Compound  Symmetry  Case  Theory  Result
CrZrO4  P2/c  -  r2SCAN+U  ΔH$_{f}$ -2.89 eV per atom
La2Pt3SnGe4  P-4m2  -  r²SCAN  number of 4p electrons per germanium atom in filled states 2.7; normalized first moment of the occupied Ge 4p projected density of states about E$_{F}$ -3.82 eV
orthorhombic Al1 Ni1 Ru1 Zn1  Pmmm, orthorhombic  -  r²SCAN  real part of the dielectric function at 633 nm -0.82; imaginary part of the dielectric function at 633 nm 20
tetragonal Fe1 Ti6 Zn1  I4/mmm, tetragonal  -  r²SCAN  shortest Ti–Fe distance 2.66 Å; shortest Ti–Zn distance 2.66 Å; shortest Ti–Ti distance 2.85 Å
monoclinic Au1 Br1 S1  P2$_{1}$/c, monoclinic  -  r2SCAN+rVV10  effective mass of electrons 1.40 mₑ
YPd5Au2  Pbam  -  r²SCAN  Bader partial charge averaged over Y sites 1.77 e; Bader partial charge averaged over Pd sites -0.19 e; Bader partial charge averaged over Au sites -0.41 e
tetragonal Ba1 F4 Mn1  I4/mcm, tetragonal  -  r2SCAN+U  number of 5p electrons per barium atom in filled states 5.9; DOS-weighted average of E − E$_{VBM}$ over occupied Ba 5p states -10.89 eV; number of 3d electrons per manganese atom in filled states 5.1; DOS-weighted average of E − E$_{VBM}$ over occupied Mn 3d states -2.50 eV; number of 2p electrons per fluorine atom in filled states 5.8; DOS-weighted average of E − E$_{VBM}$ over occupied F 2p states -3.97 eV
trigonal Na5 O12 Os3  P31m, trigonal  -  HSE  calculated single-spin-channel band gap 1.99 eV
trigonal Al1 Cu4 Hf2 Zn1  P$\bar{3}$m1, trigonal  -  r²SCAN  mean interband ε″ (800–2500 nm) 28
triclinic C$_{5}$H$_{11}$N$_{2}$O$_{5}$P  P$\bar{1}$, triclinic  -  r2SCAN+rVV10  hole effective mass m$_{h}$* at 6° from [100] 2.7 mₑ; hole effective mass at 9° from the normal to the ac plane 4.7 mₑ
triclinic F1 Mn6 O11  P1, triclinic  -  r2SCAN+U  hole effective mass at 6° from [110] 0.71 mₑ; hole effective mass at 4° from [1$\bar{1}$0] 7.8 mₑ
rhombohedral C$_{12}$H$_{18}$S$_{6}$  R$\bar{3}$, rhombohedral  -  r2SCAN+rVV10  shortest C–H distance 1.09 Å; shortest H–S distance 1.36 Å; shortest C–C distance 1.40 Å
cubic In5 La3 O12  Ia$\bar{3}$d, cubic  -  r²SCAN  convex hull distance ΔE$_{hull}$ 46 meV per atom; cohesive energy per atom 5.41 eV per atom; calculated density 6.58 g/cm^3
orthorhombic Cs1 Cu1 O1  Cmcm, orthorhombic  -  r2SCAN+rVV10  ΔH$_{f}$ -1.09 eV per atom
ScCoP  Pnma  -  r²SCAN  Bader partial charge averaged over Sc sites 1.55 e; Bader partial charge averaged over Co sites -0.21 e; Bader partial charge averaged over P sites -1.34 e
monoclinic Cr1 F5 Zn1  C2/c, monoclinic  -  r2SCAN+U  site-projected magnetic moment of Cr 2.40 μB
orthorhombic La2 Sn1 Zn3  Fmmm, orthorhombic  -  r²SCAN  log-log slope of magnetic moment versus volume 0.33; bulk modulus of elasticity 59.9 GPa
orthorhombic Cl11 Nb3 Tl1 V1  Pnma, orthorhombic  -  r2SCAN+U  calculated band gap including spin-orbit coupling 0.60 eV
IrBi4  I41/a  -  r2SCAN+rVV10  wavelength at the reflectance minimum 520 nm; R at the reflectance dip 53 %
orthorhombic Ag1 Pt3 Sr4  Pmm2, orthorhombic  -  r²SCAN  mean interband ε″ (800–2500 nm) 12
Cs2CuHgF6  I4/mmm  -  r2SCAN+U  site-projected magnetic moment of Cu 0.78 μB
monoclinic Ga1 Rh2 Sr2  C2/c, monoclinic  -  r²SCAN  strontium electric field gradient (V$_{zz}$) 8.16 ×10²¹ V/m²; EFG asymmetry (Sr) 0.89; Sr quadrupolar coupling constant C$_{Q}$ (absolute value) 60.1 MHz; highest Sr NQR frequency 9.34 MHz; rhodium electric field gradient (V$_{zz}$) -9.81 ×10²¹ V/m²; EFG asymmetry (Rh) 0.09
BaAg2SnSe4  Ama2  119Sn Mössbauer spectrum  r2SCAN+rVV10  isomer shift (IS) at the Sn site relative to CaSnO$_{3}$ or SnO$_{2}$ 1.64 mm/s; tin quadrupole splitting Δ 0.51 mm/s; tin electric field gradient (V$_{zz}$) -6.05 ×10²¹ V/m²; EFG asymmetry (Sn) 0.34
rhombohedral F1 Zr1  R$\bar{3}$m, rhombohedral  -  r2SCAN+rVV10  spectral reflectance R(λ) at 450 nm 39 %; spectral reflectance R(λ) at 550 nm 32 %; spectral reflectance R(λ) at 633 nm 36 %; spectral reflectance R(λ) at 650 nm 37 %
monoclinic Be1 H3 K1  P2$_{1}$/c, monoclinic  -  r²SCAN  average QTAIM atomic volume of K 21.8 Å^3; average QTAIM atomic volume of Be 2.2 Å^3; average QTAIM atomic volume of H 14.4 Å^3
BaYAgTe2Se  C2/m  -  r2SCAN+rVV10  stiffness coefficient c$_{46}$ 0.3 GPa
monoclinic Au1 Ba6 Pd2  C2/m, monoclinic  -  r2SCAN+rVV10  plasma frequency ω$_{p}$ 2.36 eV; root-mean-square Fermi velocity 3.65 ×10⁵ m/s; ρλ 33.9 ×10⁻¹⁶ Ω m²; smallest principal plasma frequency 2.30 eV; maximum plasma energy ħω_p 2.41 eV; ρλ product along the best axis 33.2 ×10⁻¹⁶ Ω m²
monoclinic Al2 Ca8 Ga1  C2/m, monoclinic  -  r²SCAN  log-log slope of magnetic moment versus volume 1.40; bulk modulus of elasticity 27.2 GPa
AgGeSiP3  Cm  -  r²SCAN  stiffness coefficient c$_{46}$ -13.9 GPa
orthorhombic Bi1 Ga1 O4 Sr1  Cmcm, orthorhombic  -  r²SCAN  ΔH$_{f}$ -2.05 eV per atom
LiBeAs  P4/nmm  -  r²SCAN  m$_{e}$* (∥ ab) 0.23 mₑ; effective electron mass in the c direction 2.5 mₑ
monoclinic B2 Co1 O6 Sr2  C2/m, monoclinic  -  r2SCAN+U  site-averaged Co spin moment (incl. induced contributions) 3 μB